With HSE06, we obtain for Nb3VP4 (P3m1) an elastic constant C33 of 297.4 GPa, an elastic constant C44 of 165.3 GPa, a Poisson's ratio (Voigt–Reuss–Hill average) of 0.268, a longitudinal sound speed in the polycrystalline material of 7.303 km s⁻¹, an aggregate shear-wave velocity V_S of 4.110 km s⁻¹ and a Θ_D (elastic) of 549.3 K.